First-principles data

Crystal	Method	Hirshfeld atomic charge of iridium in product 1 [e]	Bond length d_H-H (new bond in product 2) [Å]	Mayer bond index for the second product's new H-H bond
gas-phase abstraction Ir(EtCp)(CO)2 + H → Ir(cyclo[C(CH2CH2)CHCHCHCH])(CO)2 + H2	ωB97X-D3(BJ)	0.04	0.76	1.00